Computed values

At the HSE06 level, AuV$_2$S$_4$ (Imm2, orthorhombic) (remark: doubtful: it includes the strain energy of another functional's geometry) shows a formation energy of -0.85 eV/atom.
At the LDA level, Co$_2$YGe$_2$ (P4/nmm, tetragonal) (remark: doubtful: it includes the strain energy of another functional's geometry) shows a formation energy of -0.68 eV/atom.